{"compound": "CaV2O6", "space_group": "C2/m", "method": "HSE06", "calculated least direct gap [eV]": 4.53}
{"compound": "orthorhombic ordered Na0.5Li0.5AcOTe", "space_group": "Pccm", "method": "HSE06", "calculated least direct gap [eV]": 3.19, "calculated band gap with spin-orbit coupling [eV]": 2.86}